Compound & Symmetry & Case & Theory & Remark & Surface energy γ [J m-2] \\
\hline
In2PdLa3Mg3 (10-10) surface & P-62m, No. 189 & 19.8 Å thick & BEEF-vdW & doubtful: it includes the strain energy of another functional's geometry & 1.0 \\
PdNb2Si2 (100) surface & P4/mbm, No. 127 & 19.1 Å thick & PBEsol & - & 2.6 \\
Ni4TiP2 (001) surface & P42/mnm, No. 136 & 5.3 Å thick & PET-OMat-S (machine-learned potential) & - & 1.9 \\
Cd2SSe (11-20) surface & P3m1, No. 156 & 8.4 Å thick & vdW-DF-cx & doubtful: it includes the strain energy of another functional's geometry & 0.4 \\
BiBaLi (11-20) surface & P63/mmc, No. 194 & 9.9 Å thick & vdW-DF-cx & - & 0.8 \\
IrTaSi (001) surface & Pnma, No. 62 & 7.3 Å thick & HSE06 & doubtful: it includes the strain energy of another functional's geometry & 3.2 \\
In6TiSc5 (001) surface & Immm, No. 71 & 19.9 Å thick & SOGGA & doubtful: it includes the strain energy of another functional's geometry & 1.1 \\
Bi2Ni3Te2 (110) surface & C2/m, No. 12 & 11.3 Å thick & HISS & doubtful: it includes the strain energy of another functional's geometry & 0.5 \\
MgMn2F6 & R-3 & (0001) surface, 5.1 Å film & r2SCAN & - & 0.1 \\
Pd6Cu2Ge & C2/m & (001) surface, 15.4 Å film & optB86b-vdW & doubtful: it includes the strain energy of another functional's geometry & 2.1 \\
Ti3Hf3Ge2Si (10-10) surface & P-62m, No. 189 & 18.1 Å thick & r2SCAN & - & 2.3 \\
GaInAs2 (100) surface & P-4m2, No. 115 & 14.5 Å thick & r2SCAN+D3(BJ)-ATM & - & 0.7 \\
Pd2NiSb6 & P-31m & (10-10) surface, 11.4 Å film & PBEsol & - & 0.8 \\
CoFeSb4 (110) surface & P2/m, No. 10 & 11.2 Å thick & HSE06 & doubtful: it includes the strain energy of another functional's geometry & 0.7 \\
Sc2Te3 (100) surface & Fddd, No. 70 & 8.1 Å thick & r2SCAN & - & 0.7 \\
Sn4Ni2Pd (110) surface & C2/m, No. 12 & 7.8 Å thick & MACE-MPA-0 (machine-learned potential) & - & 0.9 \\
Ba8Ca & I4/mmm & (100) surface, 12.8 Å film & PBEsol & - & 0.4 \\
TaNiGe & Pnma & (001) surface, 7.1 Å film & HSEsol & doubtful: it includes the strain energy of another functional's geometry & 3.0 \\
WTa2 (001) surface & I4/mmm, No. 139 & 9.8 Å thick & r2SCAN & - & 2.9 \\
RhNbTaTi (110) surface & P4mm, No. 99 & 9.0 Å thick & PBEsol & - & 2.4 \\
ZrRb2Cl4Br2 (101) surface & I4/m, No. 87 & 17.9 Å thick & GAM & doubtful: it includes the strain energy of another functional's geometry & 0.1 \\
NiTi3 (001) surface & Cmcm, No. 63 & 6.1 Å thick & SevenNet-l3i5 (machine-learned potential) & - & 1.3 \\
YPo (001) surface & Fm-3m, No. 225 & 12.5 Å thick & TM & doubtful: it includes the strain energy of another functional's geometry & 0.2 \\
MoTa2O6 (001) surface & P42/mnm, No. 136 & 8.5 Å thick & vdW-DF-cx & doubtful: it includes the strain energy of another functional's geometry & 2.4 \\